Calculated properties

Within r2SCAN+rVV10, a surface O atom (bonded to Ga and In, and to Ga of the adsorbate; 0.1 Å below the adsorbate-free surface's top heavy atom) beside intact adsorbed GaMe3 on InGaZnO4 (amorphous, bare surface) (surface coverage 0.86 nm⁻²) (remark: one small patch, and a learned potential made the glass; at best metastable, as a reacted form is lower) is found to have an oxygen–gallium bond length of 1.81 Å, an oxygen–indium bond length of 2.06 Å and a surface–adsorbate O–Ga bond length of 2.00 Å.
Within r2SCAN, an O atom (bonded to 4 Zn; 2.94 Å from the defect) at an O vacancy holding one H (charge +1; as H on metal; the missing O was bonded to 4 Zn; nearest metals Zn at 1.7 Å, Zn at 2.1 Å, Zn at 2.8 Å, Zn at 3.2 Å and Zn at 3.6 Å) in a-Ga-Zn-O (cation ratio Ga:Zn = 1:5) (remark: not checked against measurements; a learned potential made the glass; includes a lasting rearrangement of the glass; without the cell's charged background, about 0.2 eV higher per unit of positive charge; with the core hole its sign may differ) is found to have an initial-state O 1s core-level binding energy shift relative to the O average in the defect-free film of 0.08 eV and an initial-state O 1s core-level binding energy shift relative to the same atom in the defect-free structure of 0.26 eV.